DFT results

At the r2SCAN level, a (100) slab of Si (P21/m, no. 11) (H-terminated 14.2 Å slab) (remark: doubtful: the cell isn't fully relaxed) shows a surface formation energy with respect to the bulk and H2 molecules of 0.108 J m⁻².
At the PBEsol level, a (100) slab of SnGe3 (C2, no. 5) (H-terminated 10.4 Å slab) shows a surface formation energy with respect to the bulk and H2 molecules of 0.369 J m⁻².
According to r2SCAN, a (001) slab of GeSi4 (I41/amd, no. 141) (H-terminated 13.7 Å slab) has a surface formation energy with respect to the bulk and H2 molecules of 0.476 J m⁻².
At the optB88-vdW level, a (100) slab of ST12 Ge (H-terminated 8.9 Å slab) (remark: doubtful: it includes the strain energy of another functional's geometry) shows a surface formation energy with respect to the bulk and H2 molecules of 0.440 J m⁻².
According to LDA, the (100) surface of GeSi5 (Pmn21) (7.7 Å film, hydrogen-capped) (remark: doubtful: it includes the strain energy of another functional's geometry) has a surface formation energy with respect to the bulk and H2 molecules of 0.146 J m⁻².
According to PET-OMat-S (machine-learned potential), a (110) slab of SnGe2 (Imma, no. 74) (H-terminated 9.9 Å slab) has a surface formation energy with respect to the bulk and H2 molecules of 0.304 J m⁻².